Computed values

* Ta2Mo2C3 in C2/m, (010) surface, 4.6 Å film: AM05 work function 3.72 eV